{"formula": "T′-type La326", "xc": "PBEsol+DMFT", "max. long-lived d moment (PM state) [Bohr magnetons]": 1.415, "highest instantaneous on-site magnetic moment of the d electrons [Bohr magnetons]": 1.617}
{"formula": "V3Nb2N5", "sg": "P-6m2", "xc": "PBEsol+DMFT", "max. long-lived d moment (PM state) [Bohr magnetons]": 0.031, "highest instantaneous on-site magnetic moment of the d electrons [Bohr magnetons]": 1.672, "effective mass enhancement": 1.171}
{"formula": "NbW2MoS8", "sg": "Pmm2", "case": "+2.4% shear strain between [001] and [100]", "xc": "PBEsol+DMFT", "max. long-lived d moment (PM state) [Bohr magnetons]": 0.143, "highest instantaneous on-site magnetic moment of the d electrons [Bohr magnetons]": 1.739, "effective mass enhancement": 1.087}
{"formula": "Pd2Nb", "sg": "Immm", "case": "uniaxial strain ∥ [100]: +1%", "xc": "PBEsol+DMFT", "max. long-lived d moment (PM state) [Bohr magnetons]": 0.139, "highest instantaneous on-site magnetic moment of the d electrons [Bohr magnetons]": 1.767, "effective mass enhancement": 1.122}
{"formula": "NiFe2B", "sg": "I-4", "xc": "PBEsol+DMFT", "max. long-lived d moment (PM state) [Bohr magnetons]": 1.613, "highest instantaneous on-site magnetic moment of the d electrons [Bohr magnetons]": 2.283, "effective mass enhancement": 2.934}
{"formula": "D022 NbPd3", "sg": "I4/mmm", "case": "-1.5% biaxial strain in the (110) plane", "xc": "PBEsol+DMFT", "max. long-lived d moment (PM state) [Bohr magnetons]": 0.163, "highest instantaneous on-site magnetic moment of the d electrons [Bohr magnetons]": 1.769, "effective mass enhancement": 1.148}
{"formula": "KTlInTiCl6", "sg": "R3", "case": "+2% biaxial strain in the (11-20) plane, other dimensions held", "xc": "PBEsol+DMFT", "max. long-lived d moment (PM state) [Bohr magnetons]": 1.008, "highest instantaneous on-site magnetic moment of the d electrons [Bohr magnetons]": 1.390}
{"formula": "Fe5Hf4Sc", "sg": "P4/mmm", "case": "using the ScTa4Fe5 cell parameters", "xc": "PBEsol+DMFT", "max. long-lived d moment (PM state) [Bohr magnetons]": 0.113, "highest instantaneous on-site magnetic moment of the d electrons [Bohr magnetons]": 1.604, "effective mass enhancement": 1.234}
{"formula": "ScPd2Ga4", "sg": "R-3m", "xc": "PBEsol+DMFT", "max. long-lived d moment (PM state) [Bohr magnetons]": 0.017, "highest instantaneous on-site magnetic moment of the d electrons [Bohr magnetons]": 0.781, "effective mass enhancement": 1.008}
{"formula": "Sc2CoO", "sg": "R-3m", "xc": "PBEsol+DMFT", "max. long-lived d moment (PM state) [Bohr magnetons]": 0.264, "highest instantaneous on-site magnetic moment of the d electrons [Bohr magnetons]": 1.433, "effective mass enhancement": 1.302}
{"formula": "GaPdRhTi", "sg": "F-43m", "xc": "PBEsol+DMFT", "max. long-lived d moment (PM state) [Bohr magnetons]": 0.155, "highest instantaneous on-site magnetic moment of the d electrons [Bohr magnetons]": 1.545, "effective mass enhancement": 1.144}
{"formula": "BiFe2O", "sg": "I41/amd", "xc": "PBEsol+DMFT", "max. long-lived d moment (PM state) [Bohr magnetons]": 2.301, "highest instantaneous on-site magnetic moment of the d electrons [Bohr magnetons]": 2.622}
{"formula": "MnFe2PdNi2", "sg": "Pmmm", "case": "at 4.5 GPa", "xc": "PBEsol+DMFT", "max. long-lived d moment (PM state) [Bohr magnetons]": 2.984, "highest instantaneous on-site magnetic moment of the d electrons [Bohr magnetons]": 3.296}
{"formula": "Ga2CuIr2CrMn2", "sg": "P-4m2", "xc": "PBEsol+DMFT", "max. long-lived d moment (PM state) [Bohr magnetons]": 3.297, "highest instantaneous on-site magnetic moment of the d electrons [Bohr magnetons]": 3.514}
{"formula": "VBaBr6", "sg": "R-3", "xc": "PBEsol+DMFT", "max. long-lived d moment (PM state) [Bohr magnetons]": 1.156, "highest instantaneous on-site magnetic moment of the d electrons [Bohr magnetons]": 1.808, "effective mass enhancement": 2.970}
{"formula": "Mn2HfSr3O9", "sg": "P-3m1", "xc": "PBEsol+DMFT", "max. long-lived d moment (PM state) [Bohr magnetons]": 2.931, "highest instantaneous on-site magnetic moment of the d electrons [Bohr magnetons]": 3.136}
{"formula": "Au4Pd", "sg": "Immm", "xc": "PBEsol+DMFT", "max. long-lived d moment (PM state) [Bohr magnetons]": 0.017, "highest instantaneous on-site magnetic moment of the d electrons [Bohr magnetons]": 0.618, "effective mass enhancement": 1.012}
{"formula": "AlNiGe", "sg": "F-43m", "xc": "PBEsol+DMFT", "max. long-lived d moment (PM state) [Bohr magnetons]": 0.036, "highest instantaneous on-site magnetic moment of the d electrons [Bohr magnetons]": 0.945, "effective mass enhancement": 1.059}
{"formula": "2H-niobium disulfide", "case": "uniaxial strain ∥ [11-20]: +1%", "xc": "PBEsol+DMFT", "max. long-lived d moment (PM state) [Bohr magnetons]": 0.245, "highest instantaneous on-site magnetic moment of the d electrons [Bohr magnetons]": 1.692, "effective mass enhancement": 1.173}
{"formula": "Mn2GeBr6", "sg": "P-31c", "xc": "PBEsol+DMFT", "max. long-lived d moment (PM state) [Bohr magnetons]": 4.870, "highest instantaneous on-site magnetic moment of the d electrons [Bohr magnetons]": 4.883}
{"formula": "ordered Zr0.5Ti0.5Ir3", "sg": "Fm-3m", "case": "uniaxial strain ∥ [001]: +1.6%", "xc": "PBEsol+DMFT", "max. long-lived d moment (PM state) [Bohr magnetons]": 0.030, "highest instantaneous on-site magnetic moment of the d electrons [Bohr magnetons]": 1.562, "effective mass enhancement": 1.009}
{"formula": "Pd3Co2Fe2", "sg": "R3m", "case": "(0001) plane strained biaxially by +2.4%", "xc": "PBEsol+DMFT", "max. long-lived d moment (PM state) [Bohr magnetons]": 2.658, "highest instantaneous on-site magnetic moment of the d electrons [Bohr magnetons]": 2.860}
{"formula": "GaFe3N", "sg": "Cmcm", "case": "(001) plane strained biaxially by +1%", "xc": "PBEsol+DMFT", "max. long-lived d moment (PM state) [Bohr magnetons]": 1.736, "highest instantaneous on-site magnetic moment of the d electrons [Bohr magnetons]": 2.307, "effective mass enhancement": 3.641}
{"formula": "AlIrNbLi", "sg": "F-43m", "xc": "PBEsol+DMFT", "max. long-lived d moment (PM state) [Bohr magnetons]": 0.000, "highest instantaneous on-site magnetic moment of the d electrons [Bohr magnetons]": 1.722}